Calculated properties

| Compound | Theory | Shortest C–Ir bond length between adsorbate and surface [Å] | Shortest H–Ir bond length between adsorbate and surface [Å] | Shortest O–Ir bond length between adsorbate and surface [Å] | Longest C-C bond length in the adsorbate [Å] | Internal C-H bond length of the adsorbate [Å] | Internal C-O bond length of the adsorbate [Å] |
|---|---|---|---|---|---|---|---|
| CCCH2CH2CHO on Ir(100) | rev-vdW-DF2 | 1.99 | 1.78 | 2.16 | 1.54 | 1.26 | 1.41 |